single S adatom on clean GaN(10-10) by r2SCAN+rVV10 -> d(ad–N), shortest, most stable site 1.82 Å, adatom z coordinate at its ground-state site, with the clean surface's topmost atom at z = 0 1.47 Å, QTAIM (Bader) charge at the minimum-energy site -0.21 e, adatom local spin magnetic moment, magnitude, by Hirshfeld analysis at the energetically most favourable site 0.00 μB
half-monolayer (2×1) phase of O in triply coordinated sites on Mo(110), C atom (in C9H24N3Zr; bonded to 2 H, N, C and Zr) of reacted Zr(NEtMe)4 (split into C9H24N3Zr (on Mo and O) and C3H8N (on Mo)), surface coverage 0.55 nm⁻² by r2SCAN ΔSCF on r2SCAN+rVV10 geometries (remark: not checked against measurements; other products may be lower) -> core-level C 1s binding-energy shift (relative to C bonded to 2 H, N and C in gaseous Zr(NEtMe)4, after adding the adsorbate-free surface's work function) 0.24 eV, initial-state part of the C 1s shift (relative to C bonded to 2 H, N and C in gaseous Zr(NEtMe)4, after adding the adsorbate-free surface's work function) 2.30 eV, final-state (screening) part of the C 1s shift (relative to C bonded to 2 H, N and C in gaseous Zr(NEtMe)4, after adding the adsorbate-free surface's work function) -2.06 eV
cleavage of adsorbed SiH₄ to adsorbed SiH₃ plus adsorbed H on Ru/Si-terminated CsCl-type RuSi(110) precovered to 6.2 CO per nm², 0.97 nm² surface supercell by rev-vdW-DF2 (remark: not checked against measurements; it may split as it lands) -> reaction energy for separately adsorbed reactants and products -0.28 eV
*AlHF → *AlH + *F on the Al/Ru-terminated RuAl(110) facet by RPBE//rev-vdW-DF2 (remark: the top lies below the separated reactants or products) -> reaction barrier measured from the adsorbed reactant 1.59 eV
amorphous Ga-Zn oxide (Ga:Zn = 1:2), Ga atom (neighbours O at 1.88, 1.95, 1.97 and 2.05 Å; nearest metal Zn at 2.76 Å; 2.64 Å from the defect) with the most spin in its sphere at an O vacancy holding one H (charge 0; as H on metal; the missing O was bonded to 2 Ga and 1 Zn; nearest metals Zn at 1.6 Å, Ga at 2.0 Å, Ga at 2.6 Å, Ga at 3.2 Å and Zn at 3.2 Å) by HSE06 on r2SCAN geometries (remark: a learned potential made the glass; it may ionize in a larger cell; this form is never the stable one in HSE06) -> Ns↑ − Ns↓ in the atom's PAW sphere 0.098 electrons, spin-up minus spin-down p occupancy of the atom's PAW sphere 0.087 electrons, d contribution to the atomic spin moment inside the PAW sphere 0.019 electrons
monoclinic hafnium(IV) oxide [P2₁/c], Si–Si defect pair (Si(Hf)–Si(Hf)), charge +1, spin 1/2, about C1 symmetry, nucleus: O with 3 Hf at 2.07 to 2.17 Å and 1 O at 2.13 Å, 2.13 Å from the atom with the most spin by PBEsol on HSE06 geometries -> isotropic part of the ¹⁷O hyperfine tensor -51.1 MHz, anisotropic ¹⁷O hyperfine coupling constant b (A∥ = a + 2b) -66.1 MHz, nuclear quadrupole coupling constant of ¹⁷O -5.44 MHz, Voronoi spin population of the atom 0.418 electrons
gas-phase reaction ZrF₄ + H₂O₂ → Zr(OOH)F₃ + HF by PBE0-D3(BJ)//ωB97X-D3(BJ) (remark: the same calculation in ωB97M-V missed its lab check on transition metals' reaction enthalpies) -> 298 K reaction enthalpy 29.8 kJ mol⁻¹
Zn2SnO4 [P4122], P on Sn's site, with the pure elements as reservoirs by rev-vdW-DF2 with HSE06 band edges (remark: not checked against measurements) -> midgap formation energy -1.20 eV, lowest-formation-energy charge state at midgap 1 e
intermediate (IM) on the aqueous-phase pathway for Cd–Se bond breaking by HBr in the Cd(OH)(H₂O)₂-SeH cluster model of CdSe, 3 further explicit waters, etchant at 1 mol/L, its parts already together, a path on which the metal first binds the new group; at this point: with the bond whole and a new group other than water on the metal by ωB97M-V/SMD//B3LYP-D4 -> WBI(Cd–Se_leaving) 0.40, intrinsic atomic orbital (IAO) charge on the Cd center 1.39 e, charge of the departing Se atom in the intrinsic atomic orbital basis -0.72 e, WBI of the newly formed Cd–Br bond 0.27
Ge(100)-(2×1), with one SH and one H on each dimer, and every SH on the same side of the row, etch step (*Ge)2(*GeH)Ge(SH) + H2O(g) → (*Ge)2(*GeH)Ge(OH) + H2S(g) (H2O replacing SH), at a site where one Ge atom starts bonded to S at 2.26, Ge at 2.45, Ge at 2.46, Ge at 2.50 Å, 1.28 nm² cell by ωB97M-V//r2SCAN+rVV10 (remark: r2SCAN+rVV10 missed its lab check on barriers) -> activation energy Ea, referenced to the adsorbed state 1.31 eV, transition-state energy vs. reactants at infinite separation 0.90 eV, reverse barrier height referenced to the adsorbed products 0.66 eV
gaseous La(NMe2)3, name: tris(dimethylamido)lanthanum by ωB97M-V//ωB97X-D3(BJ) -> N 2p character of the orbital vacated on vertical ionization 74 %, H 1s character of the orbital vacated on vertical ionization 18 %, r_rms of the orbital vacated on vertical ionisation 2.1 Å
gaseous Cr(OAc)3, name: tris(acetato)chromium by ωB97M-V//ωB97X-D3(BJ) -> cation energy change on optimisation from the neutral molecule's geometry -0.70 eV
Ge dangling bond back-bonded to three Ge atoms near the HfO₂/Ge(001) interface, 0.7 Å into the Ge from interface 2, the lower (001) face of Ge against HfO2, total charge 0, reaction: Ge-H + H′2 → Ge-H′ + HH′ by DFT (r2SCAN) (remark: one path at one site in one model; an end point may not be fully relaxed; more than one step, with one saddle converged; not checked against measurements) -> backward barrier 1.20 eV
H₂O on PF₃-precovered Ir(111) (2.9 PF₃/nm²), 1.03 nm² surface supercell by rev-vdW-DF2 (remark: this method missed its lab check on clean surfaces) -> adsorbate binding energy (negative = attractive) -0.55 eV, change in adsorption energy relative to the clean surface (positive = weaker binding) -0.02 eV
α-cristobalite SiO2(101) with 4.9 NH2 per nm², etch step (*O)2Si(OH)2 + H2O(g) + H2O(g) → (*O)Si(OH)3 + *OH + H2O(g) (H2O breaking the Si-O back bond, with a second H2O as the proton's relay; once the site has reacted with 1 H2O), 1.63 nm² cell by HSE06-D3(BJ)//r2SCAN+rVV10 with a ωB97M-V cluster correction (remark: not checked against measurements; the surface is metastable, as it has a lower form) -> E_coads (both molecules before reaction, negative when bound) -1.04 eV, reaction energy from separated reactants to separated products 0.13 eV, reaction energy from separated reactants to adsorbed products -0.56 eV
gas-phase oxidative addition Ir(MeCp) + H2S → IrH(MeCp)(SH) by transition-state theory with Eckart tunneling on PW6B95-D3(BJ)//ωB97X-D3(BJ) (remark: the same calculation in ωB97M-V missed its lab check on rates; in ωB97M-V at 300 °C it's limited by collisions, so only an upper bound; needs a change of spin, so may be far slower; overstated, as the saddle lies below the reactants; may be far slower at low pressure; strong spin-orbit coupling is left out) -> log10 k (k in cm³ molecule⁻¹ s⁻¹, 100 °C, triplet path, high-pressure limit) -9.4, log10 k (k in cm³ molecule⁻¹ s⁻¹, 200 °C, triplet path, high-pressure limit) -9.3, log10 k (k in cm³ molecule⁻¹ s⁻¹, 300 °C, triplet path, high-pressure limit) -9.3, log10 k (k in cm³ molecule⁻¹ s⁻¹, 400 °C, triplet path, high-pressure limit) -9.3
C-doped 2H-MoS₂ (P63/mmc) with 2.08% of S sites substituted (7.7×10²⁰ cm⁻³), layered bulk, neutral dopants in a periodic supercell, undoped r2SCAN+rVV10 lattice parameters, without SOC by TASK on r2SCAN+rVV10 geometries (remark: not checked against measurements) -> energy of the conduction valley at K relative to the valley between Γ and K (undoped host) -0.071 eV, change on doping in the energy of the conduction valley at K relative to the valley between Γ and K -0.084 eV
transition state of the gas-phase protolysis NiCp(NO) + N2H4 → Ni(NH2NH)(NO) + CpH, via the spin-singlet route by ωB97X-D3(BJ) (remark: spin-contaminated) -> r_H–C (forming bond) 1.23 Å, MBO of the forming H–C bond 0.66
beta-trisilicon tetranitride, Tc atom occupying a Si lattice site (Tc(Si)), μ_tot(q = -4) = 3 μB, μ_tot(q = -5) = 2 μB by DD-r2SCAN (remark: one charge is never the lowest (negative U); an unsure charge correction; such values missed their lab check) -> spectral width of the emission at T = 0 K (e⁻ capture, initial q = -4) 0.51 eV, PL FWHM (0 K, hole capture, initial charge -5) 0.52 eV
wurtzite GaN co-doped with Mg (16.7% of cation sites) and Sn (16.7% of cation sites), stress-free, Ga₃₂Mg₈Sn₈N₄₈ SQS supercell, one configuration by r2SCAN+rVV10 -> mean Bader net atomic charge on gallium 1.65 e, mean Bader net atomic charge on magnesium 1.70 e, mean Bader net atomic charge on tin 2.02 e, mean Bader net atomic charge on nitrogen -1.72 e
bare α-Al2O3(1-102), surface Al atom (bonded to 5 O, and to O of the adsorbate; 0.2 Å below the adsorbate-free surface's top heavy atom; Al-O 1.80 to 2.09 Å, Al-adsorbate O 1.85 Å) beside reacted acetylacetone (enol) (split into C5H7O2 (on Al) and H (on O)), coverage 0.82 per nm² by r2SCAN ΔSCF on r2SCAN+rVV10 geometries (remark: other products may be lower) -> Al 2p3/2 binding energy shift relative to the substrate peak -0.09 eV, Al 2p3/2 XPS shift due to initial-state effects, measured from the substrate's own peak -0.21 eV, screening component of the substrate-referenced aluminum 2p3/2 binding-energy shift 0.12 eV
t-Hf₀.₅Zr₀.₅O₂ (space group P42/nmc) co-doped with 6.25% La and 3.12% Ce on cation sites plus 1.56% compensating V_O per O site, stress-free, Zr₁₅Hf₁₄La₂CeO₆₃ SQS supercell, one configuration by r2SCAN+rVV10 -> mean Bader net atomic charge on zirconium 2.69 e
adsorbate-free AlSb(110), reaction Zn(CH3)2(g) → ZnCH3* + CH3* (dissociative adsorption; ZnCH3 goes to the Sb atom and CH3 to the Al atom) at two bonded surface atoms (bare Al and bare Sb), surface cell area 1.61 nm² by ωB97M-V//r2SCAN+rVV10 (remark: not checked against measurements) -> reactant adsorption energy (negative if bound) -1.04 eV, energy of the product relative to the separated reactants -1.62 eV
clean (100) surface of MgO, reaction MgCl2* + NMe3(g) → MgCl2(NMe3)* at a top Mg atom (originally bonded to 5 O), surface unit cell of 1.41 nm² by RPBE//r2SCAN+rVV10 (remark: not checked against measurements; a state may be metastable) -> reaction energy for uptake of the ligand 0.14 eV